DFT results

We ran DFT-r2SCAN on ScNiSn(100) surface (space group Pnma) (non-spin-polarized) and found that its work function Φ is 2.93 eV.

When Mg2In7(2-1-11) surface (space group P-31m) is calculated with DFT-r2SCAN, the work function Φ is 3.78 eV.

When Ge2Te3(01-18) surface (space group R-3m) is calculated with r²SCAN+rVV10, the work function Φ is 4.95 eV.

We ran DFT-r2SCAN on the (111) surface of Li2SrAg2 (space group P4/mmm) and found that its work function Φ is 3.10 eV.

When Y12Ni6Zn(110) surface (space group Im-3) is calculated with DFT-r2SCAN, the work function Φ is 3.34 eV.

We ran DFT-r2SCAN on Hg8Pb3(012) surface (space group P-1) and found that its work function Φ is 4.02 eV.

When CaAg2Zn3(11-21) surface (space group P6/mmm) is calculated with DFT-r2SCAN, the work function Φ is 3.75 eV.

We ran DFT-r2SCAN on the (110) surface of CoCu3Al4 (space group P4/mmm) and found that its work function Φ is 4.66 eV.

When Sc3TiNi4(111) surface (space group P4/mmm) (non-spin-polarized) is calculated with DFT-r2SCAN, the work function Φ is 3.47 eV.

We ran r²SCAN+rVV10 on Lu2Se(10-10) surface (space group P6_3/mmc) and found that its work function Φ is 4.01 eV.

We ran DFT-r2SCAN on Sc4SeS4(001) surface (space group C2/m) and found that its work function Φ is 3.97 eV.

When Zr5AlSn2(211) surface (space group I4/mcm) is calculated with DFT-r2SCAN, the work function Φ is 3.38 eV.

When HgGeSe(10-1) surface (space group P2_1/m) is calculated with r²SCAN+rVV10, the work function Φ is 4.38 eV.

When Heusler Co2FeGe(331) surface (space group Fm-3m) is calculated with DFT-r2SCAN, the work function Φ is 4.27 eV.

We ran DFT-r2SCAN on Sc4TaN5(31-2) surface (space group C2/m) and found that its work function Φ is 2.17 eV.

When a (100)-oriented surface of michenerite (BiPdTe) is calculated with DFT-r2SCAN, the work function Φ is 4.50 eV.

When TaRhP(012) surface (space group Pnma) is calculated with DFT-r2SCAN, the work function Φ is 4.41 eV.

We ran DFT-r2SCAN on YThCo4B4(116) surface (space group P4/mmm) (non-spin-polarized) and found that its work function Φ is 3.62 eV.

We ran DFT-r2SCAN on YMg2Au3(10-13) surface (space group P-3m1) and found that its work function Φ is 3.72 eV.

We ran DFT-r2SCAN on Sr3Zn2As4(10-1) surface (space group C2/m) and found that its work function Φ is 3.61 eV.

We ran r²SCAN+rVV10 on SrMgIn2(211) surface (space group Pnma) and found that its work function Φ is 3.59 eV.

When the (114) surface of MnFe2B4 (space group Immm) is calculated with DFT-r2SCAN, the work function Φ is 4.62 eV.

We ran DFT-r2SCAN on Sc3O2N(001) surface (space group Immm) and found that its work function Φ is 3.18 eV.

We ran r²SCAN+rVV10 on BaRhPb(010) surface (space group Pnma) and found that its work function Φ is 2.90 eV.